Calculated properties

CH3CH2OH(a) → CH2CH2OH(a) + H(a) on Rh(111) precovered with 1.3 hexafluoroacetylacetonato ligands/nm² (1.57 nm² cell, hfac: hexafluoroacetylacetonate) was studied in r2SCAN+rVV10//rev-vdW-DF2 (remark: the same calculation in rev-vdW-DF2 missed its lab check on clean surfaces' barriers; the slab's lower magnetic state isn't used; the clean surface's cell may differ in width), where its ΔEa,app (covered − clean), with gas-phase reference states equals -0.42 eV.